MS0 gives a neutral hafnium monovacancy (V(Hf)) (site 3 of 3) in Hf5TaRu6 in #71 (24-atom cell) a density of states within about 0.4 eV of the Fermi level of 0.240 states/eV per atom.
r²SCAN gives ordered InAs0.5Sb0.5 (1 0 0) in #129 (8.5 Å film) a mean distance to the nearest neighbour of 2.817 Å, a distance between the film's outermost nuclei of 6.315 Å and a shortest distance between two atoms of 2.624 Å.